Calculations on P substituting for In in delafossite AgInO2 (space group R-3m) (1 in 7) with LDA (remark: doubtful: it includes the strain energy of another functional's geometry) yield a ΔE_sub of 0.8 eV. Calculations on Cd5HgTe6 (space group C2) with MACE-MPA-0 (machine-learned potential) yield a formation energy from the elements of -0.4 eV atom⁻¹. Calculations on MnCoB2 (space group Pmc21) with SevenNet-0 (machine-learned potential) yield a cell volume per atom of 8 A^3/atom. Calculations on Ag3Nb (space group Fm-3m) with RPA@r2SCAN yield a formation energy from the elements of 0.4 eV atom⁻¹. Calculations on a (110) slab of Ag5CaLa4 (space group P4/mmm) (7.8 Å thick film) with HISS yield a calculated band gap of 0.0 eV. With r2SCAN+D3(BJ), we obtain for a substitutional Mo impurity at the P site in AgCu2PS4 (space group Pmn21) (1 of 4 replaced) a cell spin magnetic moment of 1 Bohr magnetons and a largest local magnetic moment (spin contribution) of 0.637 Bohr magnetons. Calculations on a (100) slab of Ni2RuW (space group I-4m2) (7.4 Å thick film) with HSE06 yield a density of states within about 0.2 eV of the Fermi energy of 0.623 states/eV per atom. With r2SCAN, we obtain for a neutral Cu-on-Te antisite in Sc6CuTe2 (space group P-62m) (27-atom cell) a mean outward NN displacement Δr around the defect of -0.072 Å and a largest displacement of a host atom of 0.082 Å.